With r2SCAN meta-GGA, we obtain for monoclinic yttrium scandium hafnium oxide (YScHfO5) (#9) a cell volume per atom of 12.9 Å3/atom.
With r2SCAN meta-GGA, we obtain for orthorhombic TaMn2Fe6 intermetallic (#44) a cell volume per atom of 13.0 Å3/atom.
Calculations on tetragonal iron aluminum antimonide (Fe2AlSb) (#123) with r2SCAN+rVV10 yield a cell volume per atom of 13.9 Å3/atom.
Calculations on tetragonal vanadium aluminum arsenide (V2AlAs3) (#139) with r2SCAN+rVV10 yield a cell volume per atom of 17.2 Å3/atom.